DFT results

Formula & Symmetry & System & Method & Remark & Result \\
\hline
hexagonal Se4TaW & P-6m2 & neutral W_Se (next to 3 W), 24-atom host supercell & r2SCAN+rVV10 & - & DOS within ~0.4 eV of EF 0.497 states/eV per atom \\
monoclinic BiPSr2Zn & P21/m & - & PBEsol+D3(BJ) & - & computed smallest direct gap 0.166 eV \\
tetragonal Bi2Cs2MgSr & P-4m2 & neutral V_Cs, 24-atom cell, μi = μi(pure element) & GGA-PBEsol & - & formation enthalpy 2.11 eV \\
tetragonal NbZn & P4/nmm & - & optB88-vdW & - & DOS within ~0.4 eV of EF 0.843 states/eV per atom \\
monoclinic ordered In2S1.5Se1.5 & Cm & neutral V_In (site 4 of 4), 30-atom cell, μi = μi(pure element) & r²SCAN & - & formation enthalpy 3.88 eV \\
cubic NSc6Sn2 & Fm-3m & neutral Sc_i, 36-atom cell, μi = μi(pure element) & GGA-PBEsol & - & formation enthalpy 4.18 eV \\
tetragonal Cu4MgTi & P4/mmm & - & LAK & - & DOS within ~0.4 eV of EF 0.435 states/eV per atom; spin polarization near EF 15.01 %; largest atomic spin magnetic moment 0.418 μ_B \\
monoclinic Bi3InS6 & Cm & Si_Bi (site 3 of 3), 1/9 substitution & DD-RSH-CAM & doubtful: the k-mesh, or the interpolation on it, may be too coarse & computed largest eigenvalue gap in the neighborhood of the Fermi level 1.112 eV; total magnetic moment per cell 1 μ_B \\